DFT results

binary-encounter-Bethe (BEB) theory on Hartree-Fock orbitals with an ωB97M-V threshold gives gaseous TaOBr2 (name: dibromooxotantalum) (remark: not checked against measurements; Hartree-Fock's electronic state may differ from DFT's) a Maxwellian electron-impact ionization rate coefficient at T_e = 2 eV of 2.8e-16 m³/s, a Maxwellian electron-impact ionization rate coefficient at T_e = 3 eV of 2.5e-15 m³/s, a Maxwellian electron-impact ionization rate coefficient at T_e = 5 eV of 1.7e-14 m³/s and a Maxwellian electron-impact ionization rate coefficient at T_e = 10 eV of 9.1e-14 m³/s. binary-encounter-Bethe (BEB) theory on Hartree-Fock orbitals with an ωB97M-V threshold predicts that gaseous GaMe2(NEtMe) (name: (ethylmethylamido)dimethylgallium) (remark: not checked against measurements) has a Maxwellian electron-impact ionization rate coefficient at T_e = 2 eV of 6.3e-16 m³/s, a Maxwellian electron-impact ionization rate coefficient at T_e = 3 eV of 4.2e-15 m³/s, a Maxwellian electron-impact ionization rate coefficient at T_e = 5 eV of 2.5e-14 m³/s and a Maxwellian electron-impact ionization rate coefficient at T_e = 10 eV of 1.3e-13 m³/s.